compound, case, theory, remark, result
amorphous Al2O3 surface with an OH density of 7.2 nm⁻², "reaction SiMe2(C2H4CF3)(NMe2) → SiMe2(C2H4CF3)* + NMe2* (SiMe2(C2H4CF3)(NMe2) = (dimethylamino)dimethyl(3,3,3-trifluoropropyl)silane), 1.11 nm² cell", rev-vdW-DF2//r2SCAN+rVV10, not checked against measurements; one patch of a glass that a learned potential made; other bonds change too; the slab has a lower form, "reaction energy before product desorption, relative to the separated reactants 0.21 eV"
the reaction BC* → B* + C* on Si-terminated NiSi2(111), -, r2SCAN+rVV10//rev-vdW-DF2, not checked against measurements, reaction energy at infinite separation of the adsorbed species 2.06 eV
amorphous SiO2 surface with an OH density of 4.1 nm⁻², "reaction [C2H3O2]* + Mo(cht)(CO)3 → [C2H3O2]Mo(cht)(CO)2* + CO (Mo(cht)(CO)3 = tricarbonyl(cycloheptatriene)molybdenum) at a full inhibitor layer of acetic acid (bound by AcOH + OH* → C2H3O2* + H2O; 3.4 per nm²), 1.45 nm² cell", r2SCAN+rVV10, not checked against measurements; one patch of a glass that a learned potential made; the slab has a lower form, "reaction energy before product desorption, relative to the separated reactants 0.50 eV; overall reaction energy, separated reactants to separated products 0.74 eV"
"SiH3SiHSiH3(ads) → SiH3SiH(ads) + SiH3(ads) on RhSi(011) with Si termination, MnP structure type, axes b < a < c", -, r2SCAN+rVV10//rev-vdW-DF2, not checked against measurements; an adsorbate has partly split, reaction energy at infinite separation of the adsorbed species -0.64 eV
bare Ru(0001) surface, "reaction Hf(NMe2)4 → Hf(NMe2)3* + NMe2* (Hf(NMe2)4 = tetrakis(dimethylamido)hafnium) at a full inhibitor layer of aniline (bound by aniline → C6H6N* + ½ H2; 1.9 per nm²), 1.57 nm² cell", r2SCAN+rVV10, not checked against measurements, "reaction energy before product desorption, relative to the separated reactants -1.33 eV"
the reaction Ti(Cp)* + H* → Ti* + CpH* on Al-terminated Al3Ti(110), -, rev-vdW-DF2, this method puts whole depositions too far uphill, reaction energy at infinite separation of the adsorbed species 2.15 eV
bare Mo(110) surface, "reaction Mo(CO)6 → Mo(CO)6* (between the inhibitors) at a full inhibitor layer of (dimethylamino)trimethylsilane (bound by SiMe3(NMe2) → SiC5H14N* + ½ H2; 2.0 per nm²), 1.54 nm² cell", rev-vdW-DF2//r2SCAN+rVV10, "not checked against measurements; other bonds change too; the inhibitors move aside, over an unknown barrier", "reaction energy before product desorption, relative to the separated reactants -3.09 eV"
amorphous HfO2 surface with an OH density of 6.7 nm⁻², "reaction O-H* + HfCp(NMe2)3 → O-Hf(C5H5)(NMe2)2* + HNMe2 (HfCp(NMe2)3 = (cyclopentadienyl)tris(dimethylamido)hafnium) at a full inhibitor layer of acetylacetone (enol) (bound by Hacac + OH* → C5H7O2* + H2O; 3.3 per nm²), less one molecule per cell,, 1.19 nm² cell", r2SCAN+rVV10, "not checked against measurements; a surface atom is drawn up, over an unknown barrier; one patch of a glass that a learned potential made", "reaction energy before product desorption, relative to the separated reactants 0.12 eV; overall reaction energy, separated reactants to separated products -0.24 eV"